Calculated properties

| Crystal | Symmetry | Case | Functional | Remark | Result |
|---|---|---|---|---|---|
| Sc4In2O9 | P-3c1 | self-trapped hole | DFT (r2SCAN) | - | trapping energy 0.41 eV; level above valence band 1.37 eV; distortion energy 0.96 eV; hopping barrier 0.11 eV |
| ZnYPO | R-3m, No. 166 | self-trapped hole (STH) | DFT (r2SCAN) | no self-trapped carrier was found | trapping energy 0.00 eV |
| Cs2ZrF6 | P-3m1 | self-trapped electron | DFT (r2SCAN) | - | trapping energy 1.42 eV; level below conduction band 2.99 eV; distortion energy 1.57 eV; hopping barrier 0.36 eV |
| InBi3O6 | R-3, No. 148 | small electron polaron | DFT (r2SCAN) | - | trapping energy 0.18 eV; level below conduction band 1.40 eV; distortion energy 1.22 eV |